First-principles data

AgCo2Ni (I4/mmm) by SevenNet-l3i5 (machine-learned potential) → lowest zone-center optical phonon frequency (negative if imaginary) 120.8 cm^-1
Ge$_4$Hf$_4$NiPt$_3$ (R3m) by MACE-MPA-0 (machine-learned potential) → lowest zone-center optical phonon frequency (negative if imaginary) 45.35 cm^-1
In<sub>2</sub>GaAlO<sub>6</sub> (P-6m2), under 4 GPa pressure by DFT-LDA → lowest zone-center optical phonon frequency (negative if imaginary) 90.40 cm^-1
cubic rubidium lead iodide (Pm-3m) by PBE+SOC → lowest zone-center optical phonon frequency (negative if imaginary) -31.43 cm^-1
t-tellurium, ε$_{biax}$ = -1.5% in the (0001) plane by DFT-LDA → lowest zone-center optical phonon frequency (negative if imaginary) 77.50 cm^-1
boron nitride (BN), freestanding sheet, uniaxial strain of -2.4% parallel to the shortest primitive vector by DFT-LDA → lowest zone-center optical phonon frequency (negative if imaginary) 813.6 cm^-1
InO$_3$Sc (Pm-3m) by revPBE → lowest zone-center optical phonon frequency (negative if imaginary) -277.2 cm^-1
AsLiRh$_2$ (Fm-3m), at 12 GPa by r2SCAN meta-GGA → lowest zone-center optical phonon frequency (negative if imaginary) 189.7 cm^-1